Calculations on HfTaSSe3 in P3m1 (on the lattice of HfVSSe3) with hybrid DFT (HSE06) yield a calculated VBM–CBM gap of 0.00 eV.
Calculations on Sn3STe2 in I4/mmm (in the unit cell of Ge3STe2) with DFT (PBE) yield a calculated VBM–CBM gap of 0.00 eV.
Calculations on wurtzite InN in P6_3mc (-1.5% axial strain in the [0001] direction) with vdW-DF-cx (remark: doubtful: the gap is so narrow that the bands may be crossed or inverted) yield a calculated VBM–CBM gap of 0.02 eV. Measurements on unstrained InN (P63mc) find a band gap of 0.7 eV (300 K, direct).
With HSE06@PBE, we obtain for LuTaO4 in P2/c a calculated VBM–CBM gap of 6.26 eV.